| Crystal | Symmetry | Case | expt. | Theory | Result |
|---|---|---|---|---|---|
| RhCoGe | #62 | - | - | DFT-PBEsol | bulk modulus B_0 214 GPa |
| MnTiO4 | Cmmm | - | - | r²SCAN+U | enthalpy of formation -2.6 eV atom⁻¹ |
| Hf6Ge | Cm | no spin | - | DFT-r2SCAN | ρ_calc 12.82 g/cm³; cohesive energy 6.22 eV atom⁻¹; total density of states (TDOS) at E_F 0.59 per eV per atom |
| MgCu3Ge4O12 | #51 | - | - | r²SCAN+U | bulk modulus B_0 55 GPa |
| OsCl5 | P-1 | - | - | DFT-HSE06 | calculated band gap 1.8 eV |
| Mg9Bi2Te6 | #199 | light: 520, lifetime: 1, gap: HSE06, bands: semilocal | - | HSE06, with r²SCAN's spin-orbit correction | calculated band gap E_g in the photovoltaic cell 1.75 eV |
| Mg12Ni3O16 | I4/mmm | - | - | r²SCAN+U | enthalpy of formation -2.6 eV atom⁻¹ |
| Ga2Ni3Sb4 | #11 | - | - | r²SCAN+rVV10 | ρ_calc 7.99 g/cm³; formation energy with respect to competing phases 53 meV/atom; cohesive energy 3.78 eV atom⁻¹; total density of states (TDOS) at E_F 0.35 per eV per atom |
| MoGd2O5 | #194 | - | - | DFT-r2SCAN | cell volume per atom 13 Å3/atom |
| VZrSbO7 | #13 | - | - | r²SCAN+rVV10 | net magnetization 0.0 μB per atom |
| FeAsTe | #61 | (001) slab, no spin | - | DFT-r2SCAN | ionization potential 4.9 eV |
| MnGeS3 | C2221 | - | - | r²SCAN+rVV10 | calculated band gap 2.2 eV |
| Mn3CuO4 | #12 | - | - | r²SCAN+U | maximum local magnetic moment 3.90 μ_B; volume magnetization μ_0M 0.00 T; energy of the lowest non-ferromagnetic order relative to the ferromagnetic state -100 meV per magnetic atom |
| YPtTiTe5 | P21/m | - | - | r²SCAN+rVV10 | maximum local magnetic moment 0.82 μ_B; volume magnetization μ_0M 0.00 T; abs((N_↑ − N_↓)/(N_↑ + N_↓)) at E_F 0.00 %; energy of the lowest non-ferromagnetic order relative to the ferromagnetic state -4 meV per magnetic atom |
| AgBaSb | #189 | - | - | r²SCAN+rVV10 | shear modulus 20 GPa; Young's modulus 52 GPa |
| MgBaNaKI6 | #9 | - | - | DFT-HSE06 | calculated smallest direct gap 4.44 eV; calculated E_gap with SO coupling 4.24 eV |
| PtAs2O6 | #162 | - | - | DFT-r2SCAN | maximum local magnetic moment 1.26 μ_B; volume magnetization μ_0M 0.00 T; energy of the lowest non-ferromagnetic order relative to the ferromagnetic state -62 meV per magnetic atom |
| VAlIn2O6 | #187 | - | - | DFT-r2SCAN | calculated band gap 0.0 eV |
| Fe3LaO6 | #5 | - | - | r²SCAN, by a search for non-collinear orders | net moment μ_net with unconstrained spin directions 0.00 μB per formula unit |
| Pd3FeSb2 | #187 | - | - | DFT-r2SCAN | ρ_calc 10.07 g/cm³; formation energy with respect to competing phases 194 meV/atom; cohesive energy 3.85 eV atom⁻¹; total density of states (TDOS) at E_F 0.44 per eV per atom |
| Rb3AsTeS3 | #62 | - | - | DFT-HSE06 | net magnetization 0.0 μB per atom |
| PdBe2I6 | #12 | - | - | optB86b-vdW | ρ_calc 4.81 g/cm³; formation energy with respect to competing phases 27 meV/atom |
| AlFe8 | #148 | - | - | DFT-r2SCAN | shear modulus 79 GPa; Young's modulus 203 GPa |
| MnTh2N4 | I4/mmm | - | - | DFT-PBEsol | calculated band gap 0.0 eV |
| W2O3 | R-3c | - | - | DFT-HSE06 | calculated band gap 0.0 eV |
| RuInSr3O6 | #167 | - | - | DFT-r2SCAN | ρ_calc 6.18 g/cm³; formation energy with respect to competing phases 31 meV/atom; cohesive energy 5.18 eV atom⁻¹ |
| CoFe7B16 | #6 | - | - | DFT-r2SCAN | ρ_calc 6.07 g/cm³; formation energy with respect to competing phases 59 meV/atom; cohesive energy 5.80 eV atom⁻¹; total density of states (TDOS) at E_F 0.17 per eV per atom |
| ErOHSe | #156 | - | - | r²SCAN+rVV10 | enthalpy of formation -2.2 eV atom⁻¹ |
| AgCs | #109 | - | - | DFT-r2SCAN | cell volume per atom 53 Å3/atom |
| V3NbO4 | #99 | - | - | DFT-HSE06 | calculated smallest direct gap 2.10 eV; ρ_calc 6.24 g/cm³; formation energy with respect to competing phases 227 meV/atom |
| NiAs-type TiSe | - | - | TiSe (phase not stated): formation enthalpy -222 kJ/mol (298.15 K, provisional value, uncertainty 42 kJ/mol, phase homogeneity range uncertain, calorimetry) | DFT-r2SCAN | enthalpy of formation -1.2 eV atom⁻¹ |
| SnMn2YSi | #107 | (001) slab | - | DFT-r2SCAN | surface energy 1.3 J m-2 |